Computed values

crystal	symmetry	theory	energy relative to the composition-weighted average of CuInSe₂ and AgInSe₂ in their I4̄2d forms [meV per atom]
CuAgIn₂Se₄	I4̄	rev-vdW-DF2	2.951